r2SCAN meta-GGA gives Be on Ga's site next to interstitial H in CuAu-I ordered InGaAs2 (P-4m2) (In and Ga in alternate (001) planes (the real alloy is mostly random), charge 0, atom: As with 1 H at 1.53 Å, 1 Ga at 2.47 Å and 2 In at 2.64 Å, 1.5 Å from the defect) an As Bader charge q (ground state) of -0.26 e and a change in As Bader charge relative to the perfect crystal of 0.43 e.
PBEsol (partly with r2SCAN force constants) + T-matrix gives Sr on the C site (Sr$_\text{C}$) in beta-silicon carbide (in the q = +4 charge state) (remark: not checked against measurements; the defect's scattering is probably a little low; a charged defect's resonance can depend on the cell's size; from a small supercell, whose images affect the defect strongly; rough, as an atom is too loosely held to be harmonic) a lowest resonance frequency in phonon scattering from the phase shifts, including broad resonances of 0.97 THz.
RPBE//rev-vdW-DF2 gives the reaction Al(CH3)3* → Al(CH3)2* + CH3* on Al-terminated γ-TiAl(110) precovered with 4.4 N(CH3)2 per nm² (1.37 nm² cell) (remark: the saddle has no imaginary mode on a rigid slab; the layer rearranges into a higher form than its reference, and a lower one may exist; it binds differently on the clean surface) a change in transition-state energy from the clean surface, with both energies relative to the gas of 2.88 eV.
PBEsol ΔSCF on r2SCAN+rVV10 geometries gives a surface Ti atom (bonded to 6 O; 1.4 Å below the adsorbate-free surface's top heavy atom) beside intact adsorbed HfI4 on OH-terminated anatase TiO$_{2}$(001) (4.7 terminal OH nm⁻²) (0.78 nm⁻² coverage) (remark: its lab check passed, but had no case like this; the real surface's full reconstruction is left out; its calibration, in a metal, may not carry over; less sure, as electrons probably drifted into a level that the hole pulls down; less sure for a transition metal in a compound) a Ti 2p3/2 core-level binding energy (CLBE, from the surface's pre-adsorption vacuum level, aligned to one measured peak) of 462.51 eV.
transition-state theory on HSE06//r2SCAN+rVV10 with r2SCAN+rVV10's prefactor predicts that a single Nb adatom on bare GaN(10-10) (remark: the same calculation in r2SCAN+rVV10 missed its lab check on barriers; the adatom is metastable, as it's lower once it enters or rearranges the surface; assumes that the spin changes freely along the path) has a hopping rate per path in the easiest direction at 25 °C of 4.2e-06 s⁻¹, a hopping rate per path in the easiest direction at 100 °C of 0.021 s⁻¹, a hopping rate per path in the easiest direction at 250 °C of 340 s⁻¹ and a hopping rate per path in the easiest direction at 400 °C of 75000 s⁻¹.
r2SCAN meta-GGA predicts that Fe on Ga's site at the Ga core of the 30° Shockley partial in GaSb (F-43m) (Burgers vector 1/6⟨112⟩, line along ⟨110⟩, glide plane (111), core structure: glide set, with its core atoms paired along the line, one defect per 17.3 Å of line) (remark: this method missed its lab check in Si) has a defect–dislocation interaction energy at defect charge q = 0, with attraction counted as positive of 0.15 eV.
r2SCAN meta-GGA predicts that an O atom (bonded to 2 In and 2 Zn; 2.85 Å from the defect) at an O vacancy (charge 0; the missing O was bonded to 3 In and 2 Zn; nearest metals Zn at 1.6 Å, In at 1.9 Å, In at 2.4 Å, Zn at 2.4 Å and In at 2.7 Å) in amorphous ternary oxide containing indium and zinc in a mole ratio of 1 to 2 (remark: not checked against measurements; a learned potential made the glass; includes a lasting rearrangement of the glass; with the core hole its sign may differ) has an O 1s binding energy shift without final-state effects, relative to the O average in the defect-free film of -0.03 eV and a change in the atom's initial-state O 1s binding energy on introducing the defect of -0.01 eV.
rev-vdW-DF2 on r2SCAN+rVV10 geometries gives one Pb atom on free-standing monolayer 1H-MoTe2 with O in place of one Te of the upper face (remark: the same calculation in r2SCAN+rVV10 missed its lab check) an E$_{sheet}$ + E$_{free}$ atom − E$_{sheet}$+atom at the most stable site of 1.41 eV and a most favourable site energy, adatom on the perfect sheet taken as zero of -0.27 eV.
HSE06-D3(BJ)//r2SCAN+rVV10 gives the reaction NiBr* + F* + HBr(g) → NiBr2* + HF(g) at a top Ni atom (originally bonded to 5 F) on (110) surface of NiF$_{2}$ (surface area of 1.20 nm² per cell) (remark: not checked against measurements; a state may be metastable) a reaction energy ΔE for taking up the ligand of -0.58 eV.
DFT (PBEsol) gives a 3-atom Nb cluster on α-cristobalite SiO2(101) with 4.9 F per nm² (lowest form found, unreacted with the surface) (remark: the same calculation in r2SCAN+rVV10 missed its lab check; a much lower form may have been missed; rests on an intact structure that is metastable against reacting with the surface; the flat form isn't level) an energy per atom to break the cluster up completely into isolated adatoms on the surface of 3.63 eV, a reaction energy for cluster(N) → cluster(N−1) + isolated adatom, all adsorbed of 5.30 eV and an excess energy per atom relative to the bulk metal of 3.66 eV.
r2SCAN ΔSCF predicts that a vacancy of O next to interstitial H in hexagonal La2O3 (P-3m1) (charge +1, on the O site with 6 La at 2.73 Å, atom: O with 4 La at 2.31 to 2.45 Å, 5.1 Å from the defect) (remark: such values missed their lab check; the H fills the vacancy) has an O 1s XPS chemical shift vs. the equivalent site in the defect-free crystal of 0.20 eV, an O 1s binding energy minus its site-averaged value in the defect-free lattice of 0.33 eV, an initial-state component of the oxygen 1s XPS chemical shift, referenced to the same crystallographic site in the defect-free host of 0.19 eV and a ΔE$_{B}$(O 1s) due to final-state effects (vs. the same site in the pristine host) of 0.01 eV.
r2SCAN + transition-state theory predicts that O-site vacancy in 5:1 In:La amorphous oxide (cation atomic ratio) (averaged across sites) (remark: a learned potential made the glass; not checked against measurements) has a base-10 logarithm of the transition-state-theory rate (per second) for the lowest-barrier vacancy hop, q = +2, 400 °C of 9.6.
r2SCAN+rVV10//rev-vdW-DF2 gives the reaction Cu(P(CH3)3)(acac)* → Cu(P(CH3)3)* + acac* on Al-terminated θ-CuAl2(001) precovered with 1.6 acac per nm² (1.83 nm² cell, acac: acetylacetonate) (remark: the same calculation in rev-vdW-DF2 missed its lab check on clean surfaces' barriers; the surface itself rearranges; an adsorbed state may be short-lived; it may split as it lands; the layer rearranges into a higher form than its reference, and a lower one may exist; only an estimate, as no saddle converged) an E$_{a}$ from the adsorbed reactant of 0.26 eV.
r2SCAN meta-GGA predicts that a Ga atom (bonded to 5 O; 3.15 Å from the defect) at an O vacancy holding two H (charge +2; as one H on metal and a hydroxyl; the missing O was bonded to 2 Ga and 2 Zn; nearest metals Ga at 1.7 Å, Ga at 2.3 Å, Zn at 2.4 Å, Zn at 2.5 Å and Ga at 3.5 Å) in amorphous ternary oxide containing gallium and zinc in a mole ratio of 2 to 1 (remark: such values missed their lab check; a learned potential made the glass) has a nuclear quadrupole coupling constant C_Q of ⁷¹Ga of 15.7 MHz and an electric-field-gradient (EFG) asymmetry η of 0.37.
RPBE predicts that Zn diffusion along the coincidence interface of Cu(111) with Ta-terminated WC-type TaN(0001) (near-coincidence 4:3 cell, rotated through 30°, TaN layer under -0.6% and -0.6% in-plane strain) (remark: the same calculation in r2SCAN missed its lab check; an idealized interface; may depend on the cell's width) has an energy barrier for migration along [$\bar{1}$01] of the pair formed by Zn on a Cu site and a Cu vacancy of 0.48 eV and an energy barrier for migration along [1$\bar{2}$1] of the pair formed by Zn on a Cu site and a Cu vacancy of 0.48 eV.
HSE06 on r2SCAN+rVV10 geometries gives gadolinium-doped Hf$_{0.5}$Zr$_{0.5}$O$_{2}$, monoclinic P21/c polymorph, 6.25% cation-site substitution, 1.56% of O sites vacant as compensation (Hf$_{15}$Zr$_{15}$Gd$_{2}$O$_{63}$ SQS supercell, one configuration, matched to the polar phase's (001) plane at +2% biaxial strain, own lowest-energy orientation) (remark: not checked against measurements) a film energy relative to the polar orthorhombic phase (Pca2_1) film of -84.6 meV per formula unit.